Computed values

When an H atom (neighbours Zn at 1.78 Å (which has 3 O), In at 1.93 Å (5 O), Zn at 2.16 Å (4 O); nearest O at 2.55 and 2.56 Å) at an O vacancy holding one H (charge -1; as H on metal; the missing O was bonded to 2 In, 1 Ga and 1 Zn; nearest metals Zn at 1.7 Å, Ga at 1.7 Å, In at 2.0 Å, In at 2.3 Å and Zn at 3.2 Å) in amorphous InGaZnO4 (cooled at 3 K/ps) is calculated with DFT-r2SCAN (remark: such values missed their lab check, which had only other elements; a learned potential made the glass; it may ionize in a larger cell; metals trap two of the electrons, and in HSE06 such forms are almost never as stable as charge +1), the NQCC C_Q for ²H is 0.052 MHz and the quadrupolar asymmetry parameter η_Q is 0.23.
We ran r2SCAN on r2SCAN+rVV10 geometries on one Cl2 molecule in SiO2 (amorphous, densified) (remark: not checked against measurements; the glass is a bond-switching model; for the intact gas, which may also react with the glass) and found that its solution energy E_sol at the lowest-energy site (gas-phase reference, negative = bound, median over 5 simulation cells) is 0.74 eV.